We ran transition-state theory on r²SCAN+rVV10 (no better than guessing on published processes) on the initial uptake of bis(tert-butylimido)bis(dimethylamido)molybdenum after the inhibitor ethanol (100 Pa; a layer with a one-molecule gap in each cell wherever it stays) on clean Mo(110) compared with amorphous SiO<sub>2</sub> with an OH density of 4.1 nm⁻² (precursor pressure of 10 Pa) (remark: this method missed its lab check on sticking probabilities; first steps on ideal surfaces, not a film's selectivity; one patch of a glass that a learned potential made; the limits are for a further step that takes 1 s or no time; the slab has a lower form; this approach missed its lab check on selectivity; uptake on Mo(110) is rough; uptake on SiO2 may be too high) and found that its lower bound on the base-10 logarithm of the uptake rate on Mo(110) relative to SiO<sub>2</sub> at 350 °C is -23.7 and its upper bound on log10 of the uptake-rate ratio, Mo(110) to SiO<sub>2</sub>, at 350 °C is -22.7.